Simulation summary

When a (110)-oriented Co3Fe2Ni surface [Pmm2] (8.1 Å film) is calculated with DFT (PBE), the electronic DOS in a window of about ±0.2 eV centered on the Fermi energy is 1.081 states/eV per atom, the spin polarisation of the electronic states near the Fermi level is -73.62 % and the maximum local spin moment is 2.854 μ_B.

When MgZn4O5 [I-4] is calculated with DFT (PBEsol), the cell parameter a is 7.208 Å, the length of lattice vector c is 4.559 Å, the density ρ is 5.129 g/cm3, the average nearest-neighbor distance is 1.970 Å and the average distance from Mg to its 4 nearest neighbors is 1.967 Å.

When InP (F-43m) is measured, the bulk modulus is 72.5 GPa. We ran revPBE+D3(BJ) on InP and found that its incompressibility is 67 GPa.

When a (11-20)-oriented film of Sr2NF (about 8 Å thick ({110} on the underlying cubic axes)) is calculated with HSE06 hybrid DFT, the calculated minimum vertical band gap is 1.220 eV.

We ran DFT (PBEsol) on chalcopyrite In0.5Ga0.5P [I-42d] and found that its E_f is -0.3 eV/atom.

We ran DFT (PBE) on a (11-20)-oriented RuCuAl4 surface [R-3m] (4.1 Å film) (remark: doubtful: it includes the strain energy of another functional's geometry) and found that its surface energy γ is 1.4 J m⁻².

We ran WC on a sheet of ZrSeS2 (remark: doubtful) and found that its VBM depth below vacuum is 5.7 eV.

When a sheet of In2AsBi [P4mm] (2 layers) is calculated with r2SCAN+D3(BJ), the electronic DOS in a window of about ±0.2 eV centered on the Fermi energy is 0.144 states/eV per atom.

When a (100)-oriented ε-Au3In surface (7.1 Å film) is calculated with DFT (PBEsol), the work function Φ is 4.9 eV.

When the (001) surface of rock-salt MnO [Fm-3m] (13.3 Å film) is calculated with WC (remark: not the ground state), the magnetic moment per atom is 2.4 Bohr magnetons per atom.

When a (110)-oriented D03 Fe3Si surface (5.9 Å film) is calculated with r2SCAN meta-GGA, the electronic DOS in a window of about ±0.2 eV centered on the Fermi energy is 0.718 states/eV per atom, the spin polarisation of the electronic states near the Fermi level is -45.71 % and the maximum local spin moment is 2.825 μ_B.

When a neutral Ge-on-Si antisite defect in ordered Si0.5Ge0.5 [R-3m] (64-atom cell) is calculated with DFT (PBEsol), the average outward breathing displacement of the defect's nearest neighbours is 0.037 Å and the displacement d_max of the most displaced host atom is 0.039 Å.

We ran DFT (PBEsol) on the (11-20) surface of VSiC2 [R3m] (7.7 Å film) and found that its electronic DOS in a window of about ±0.2 eV centered on the Fermi energy is 0.402 states/eV per atom.

Measurements on Au (Fm-3m) find a mean surface energy of 1.41 J/m² (near melting point). When a (111)-oriented Au surface (11.8 Å film) is calculated with r2SCAN+D3(BJ) (remark: doubtful: it includes the strain energy of another functional's geometry), the surface energy γ is 1.2 J m⁻².

Experiment gives bulk SnS (Pnma) a band gap of 1.1 eV. When the (110) surface plane of herzenbergite (SnS) (7.6 Å film) is calculated with HSEsol, the calculated electronic band gap is 1.6 eV.

When a (010)-oriented AlBN2 surface [Cm] (6.7 Å film) is calculated with optB88-vdW (remark: doubtful: it includes the strain energy of another functional's geometry), the surface energy γ is 2.5 J m⁻².

When the (111) surface of L12 Cu3Au [Pm-3m] (4.3 Å film) is calculated with r2SCAN meta-GGA (remark: doubtful: the k-mesh, or the interpolation on it, may be too coarse), the electronic DOS in a window of about ±0.2 eV centered on the Fermi energy is 0.299 states/eV per atom.

When a (100)-oriented BaCdSbF surface [P4/nmm] (4.6 Å film) is calculated with PET-OMat-S (machine-learned potential), the surface energy γ is 0.4 J m⁻².

When a (100)-oriented CsLiTeO4 surface [I-4] (9.1 Å film) is calculated with DFT (PBE), the VBM depth below vacuum is 6.8 eV.

When the (11-20) surface of BiInAsSb [R3m] (4.1 Å film) is calculated with DFT (PBEsol), the electronic DOS in a window of about ±0.2 eV centered on the Fermi energy is 0.363 states/eV per atom.

When ordered Cs0.5Rb1.5Se3 [Cm] is calculated with DFT (PBE), the calculated electronic band gap is 0.7 eV.

We ran rev-vdW-DF2 on a 2D form of ordered Sn0.5Ge0.5Bi2Te4 [C2/m] (1 layer) and found that its harmonic average of the effective mass of holes over crystal directions is 0.632 mₑ.

In experiments on ZnO (F-43m), the band gap is 3.27 eV (zinc blende). When ZnO [F-43m] is calculated with r2SCAN meta-GGA, the calculated electronic band gap is 1.1 eV.

When a P substitutional on Te (next to 3 Bi and 3 Sn) in SnBiSbTe4 [R3m] (1 in 16) is calculated with rev-vdW-DF2, the cell parameter a is 4.358 Å, the length of lattice vector c is 41.32 Å, the average bond length at the dopant site (6 nearest neighbors) is 2.976 Å and the volume change per atom is -2.946 %.